Simulation summary

r2SCAN meta-GGA predicts that an O vacancy with 2 H atoms added near the interface between HfO2 and Si(001) (2.7 Å deep in a-HfO2 from interface 1 (top (001) surface of Si)) (remark: one site in one model; a nearby site is lower; a lower state of another sort isn't counted; a lower structure may be missing; not checked against measurements) has a binding energy of 2 H relative to free atoms (positive = bound), in charge state +2 before and after of 5.05 eV, a binding energy relative to 2 free H atoms (positive if bound), Fermi level at the VBM of Si of 5.05 eV, an energy released on binding 2 free H atoms, E_F at mid-gap of Si of 5.05 eV and a binding energy of 2 H atoms with respect to free atoms, positive for bound, Fermi level at the Si conduction-band edge of 5.32 eV.
HISS predicts that 2 H added to a regular As-As bond near the interface of Al2O3 on the As-terminated (001) face of In0.5Ga0.5As (in In0.5Ga0.5As, 1.2 Å from the lower As-terminated In0.5Ga0.5As(001)/Al2O3 interface (no. 2)) (remark: one site in one model; a lower state of another sort isn't counted; not checked against measurements) has a binding energy of 2 H relative to free atoms (positive = bound), in charge state 0 before and after of 5.17 eV, a binding energy relative to 2 free H atoms (positive if bound), Fermi level at the VBM of In0.5Ga0.5As of 5.17 eV, a binding energy of 2 H atoms with respect to free atoms, positive for bound, Fermi level at the middle of the In0.5Ga0.5As band gap of 5.17 eV and a dissociation energy into 2 free H atoms, Fermi level at the CBM of In0.5Ga0.5As of 5.17 eV.
HISS predicts that V_O + 2 H near the a-HfO2/a-InGaZnO4 interface (a-InGaZnO4 side of interface 2, d = 2.0 Å) (remark: one site in one model; a nearby site is lower; a lower state of another sort isn't counted; a lower structure may be missing; the passivant doesn't stay bonded at the defect; not checked against measurements) has a binding energy of 2 H relative to free atoms (positive = bound), in charge state +2 before and after of 4.96 eV, an energy released on binding 2 free H atoms, for E_F = E_VBM of amorphous InGaZnO4 of 11.77 eV, an E_bind(2 H) referenced to free atoms, positive for binding, at E_F = midgap of a-InGaZnO4 of 8.22 eV and a total binding energy with respect to 2 isolated H atoms (positive = stable), Fermi level at the a-InGaZnO4 conduction band edge of 4.96 eV.
HISS gives an N vacancy with 2 H atoms added near the interface between Si3N4 and Si(001) (a-Si3N4 side of interface 1, d = 2.1 Å) (remark: one site in one model; the defect moves or rebonds away from this site; includes a wider rearrangement of the stack; not checked against measurements) an energy released on binding 2 free H atoms, E_F at mid-gap of Si of 5.46 eV and a binding energy of 2 H atoms with respect to free atoms, positive for bound, Fermi level at the Si conduction-band edge of 6.87 eV.
HISS predicts that a Si vacancy plus 2 H atoms near the interface of HfSiO4 on an Si(001) substrate (interface 1 (HfSiO4 on the upper Si(001) face), 3.1 Å into the Si) (remark: one site in one model; includes a wider rearrangement of the stack; the defect moves or rebonds away from this site; not checked against measurements) has a binding energy of 2 H relative to free atoms (positive = bound), in charge state 0 before and after of 5.14 eV, a binding energy of 2 H relative to free atoms (positive = bound), in charge state -1 before and after of 5.18 eV, a binding energy relative to 2 free H atoms (positive if bound), Fermi level at the VBM of Si of 5.14 eV, an energy released on binding 2 free H atoms, E_F at mid-gap of Si of 5.14 eV and a binding energy of 2 H atoms with respect to free atoms, positive for bound, Fermi level at the Si conduction-band edge of 5.14 eV.